Calculated properties

Formula  Symmetry  Functional  ΔEf [eV per atom]
PtAlO₄  I4₁md  DFT (r2SCAN)  -1.7
KNaEuTaO₅  P4/nmm  DFT (r2SCAN)  -2.8
SrGaGeH  P3m1  DFT (r2SCAN)  -0.6
pseudobrookite cobalt dititanate  -  r2SCAN+U  -2.8
CuV₂S₄  Fd3̄m  DFT (r2SCAN)  -1.0
lithium lutetium silicate  Pnma  DFT (r2SCAN)  -3.2
MoO(P₂O₇)  C2/m  r2SCAN+rVV10  -2.2
Sr₃CoScO₆  R3̄c  r2SCAN+U  -2.9